orthorhombic Cr₄GaB₄ (Pmmn) | r²SCAN | B0 231 GPa
trigonal BiRh₂O₃F₃ (P31m) | r²SCAN+rVV10 | B0 96 GPa
ThGe (P63/mmc) | r²SCAN | magnetization M 0.0 μB per atom
PbCdBr4 (P2/c) | HSE06 | theoretical bandgap 3.5 eV
hexagonal AlW₆N₉ (P6₃/mcm), rich: N | r²SCAN | surface formation energy of the most favourable termination of the easiest face at the N-rich extreme 1.53 J/m² | electron work function for the energetically most favorable surface orientation and termination in the nitrogen-rich limit 4.60 eV
CsLiTi2Ir11Sb2 (P4/mmm) | r²SCAN | average volume per atom 18 Å³ per atom
tetragonal Zr₅In₄ (I4/mmm) | PBEsol | average volume per atom 22 Å³ per atom
monoclinic RhBi₂ | r²SCAN | magnetization M 0.0 μB per atom
tetragonal CuAu₂O₄ (I4₁/a) | r²SCAN+U+rVV10 | shear modulus G 54 GPa | modulus of elasticity 142 GPa
trigonal Hf₁₂N₁₃ (P31m) | r²SCAN | density 12.89 g/cc | formation energy ΔEcp relative to the most competing phases 17 meV/atom | cohesive energy per atom 7.44 eV/atom | density of states at the Fermi level 0.20 per eV per atom
triclinic BaAl₂HfO₆ (P1̄) | r²SCAN | density 5.52 g/cc | cohesive energy per atom 6.71 eV/atom
orthorhombic CoHPO₃·H₂O (Pmn2₁) | r²SCAN+U+rVV10 | E_exf 13.5 meV/Å²
monoclinic Sr₃Ag₉S₈ (Pc) | r²SCAN | magnetization M 0.0 μB per atom
ScTi4N4 (C2/c) | r²SCAN | magnetization M 0.0 μB per atom
monoclinic MgCdSi₂P₄(100) surface (Pc) | r²SCAN+rVV10 | specific surface energy 0.9 J/m²
Ir5B2P (I4/mcm), (001) surface | r²SCAN (remark: perhaps lowered by a distortion) | specific surface energy 1.5 J/m²
orthorhombic RbAg₂VS₄ (Ama2) | r²SCAN+rVV10 | density 3.93 g/cc | cohesive energy per atom 3.84 eV/atom
orthorhombic BiO(NO₃) (bismuthyl nitrate) (Cmme) | optB86b-vdW | average volume per atom 14 Å³ per atom
tetragonal Cs₂MgCl₄ (I4/mmm) | TDDFT on the F centre (PBE0, in an embedded cluster) | band-averaged optical absorption energy of the F centre calculated with TD-DFT 2.52 eV | F-centre excitation energy (lowest band component, TD-DFT) 2.23 eV | F-center band splitting (TDDFT) 0.44 eV
Ag2HgSnTeS3 (Cm), (110) surface | r²SCAN+rVV10 (remark: from the mean of two faces 0.5 eV apart; a learned potential puts a cut that couldn't be used 0.06 J/m² lower) | CBM depth below vacuum (semi-local functional) 5.07 eV | IE (semilocal DFT) 5.26 eV
Ti3Ta2Re4Pd (P4/mmm), (100) surface | r²SCAN | specific surface energy 2.9 J/m²
rhombohedral LiAlC (R3̄m) | r²SCAN+rVV10 | ΔHf -0.1 eV/atom
orthorhombic NaTcO₄ (sodium pertechnetate) (Cmcm) | r²SCAN | B0 20 GPa
orthorhombic LaTi₃TaN₅ (Pmmn) | r²SCAN | theoretical bandgap 0.0 eV